Calculated properties

Compound	Space group	Functional	Wavelength (dip in reflectance) [nm]	Reflectance (dip in reflectance) [%]
LaHfAs2	R-3m, rhombohedral	r²SCAN	400	36
Sn4Sb3Se	Cmmm, orthorhombic	r²SCAN+rVV10	620	73
MnRuZn2	I4/mmm, tetragonal	r²SCAN	680	49
Ti2WGa2	P4/mbm	r²SCAN	620	47
Y10Sn4C3	I4/mmm, tetragonal	r²SCAN	400	37
BaZnIn3	I4mm, tetragonal	r²SCAN	560	56
LaTaIr2Al	I-4m2	r²SCAN	570	43
Ti2PtZn2	I4/mmm, tetragonal	r²SCAN	460	45
LaY2Al6	P6/mmm, hexagonal	r²SCAN	420	54
RuB	Immm, orthorhombic	r²SCAN	550	37
ZrIrZn	Cmcm, orthorhombic	r²SCAN	440	41
ikunolite (Bi4S3)	R-3m	r²SCAN+rVV10	650	39
Ca3Zn8Al	R3m, rhombohedral	r²SCAN	720	74
Sr2PtSi2	C2/m, monoclinic	r²SCAN	630	37
Ti2Ta2Pt	I4/mmm	r²SCAN	400	44
ZrTiPd2Cu2In2	P-4m2, tetragonal	r²SCAN	470	38
Sc3GaN	Pm-3m, cubic	r²SCAN	540	45
SrLaRh	R-3m, rhombohedral	r²SCAN+rVV10	600	42
antiperovskite Yb3PbO	-	r²SCAN	400	39
Ba2AgAu3Ge4	P-4m2	r²SCAN	500	37
La5CuAg4	P4/mmm, tetragonal	r²SCAN	580	48
Zr2CuAs3	P-4m2, tetragonal	r²SCAN	450	38
Ni4In3Ga2	C2/m, monoclinic	r²SCAN	410	46
SrLa2Ni	R3m, rhombohedral	r²SCAN	460	46
Ti3TaS8	R-3m, rhombohedral	r²SCAN+rVV10	410	19
Cs2PdAt6	Fm-3m, cubic	r²SCAN+rVV10	560	5
Ba2MgPtO6	Fm-3m, cubic	r²SCAN	510	4
Zr4AuInC2	P-6m2, hexagonal	r²SCAN	480	41
Mg2NiZn	Imm2	r²SCAN	670	52
IrZnGa2	Cmcm, orthorhombic	r²SCAN	450	42
Ho2Pd2Pb	P4/mbm, tetragonal	r²SCAN	540	49
Zr3NiIrPdAl3	P-6, hexagonal	r²SCAN	650	54